Calculated properties

compound  symmetry  case  method  A(¹³C) principal value (smallest in magnitude) [MHz]  middle principal component of the carbon-13 HFC tensor (ordered by magnitude) [MHz]  largest-magnitude principal value of the ¹³C hyperfine tensor [MHz]  part of the ¹³C hyperfine constant a_iso due to core-electron spin polarization [MHz]
4H-SiC  P63mc  Ni on Si's site, 4H polytype, charge +1, spin 1/2, on the hexagonal site of Si, about Cs symmetry, nucleus: C with 3 Si at 1.90 to 1.91 Å and 1 Ni at 1.93 Å, 1.93 Å from the atom with the most spin  DFT-HSE06  -0.61  9.93  -18.5  6.83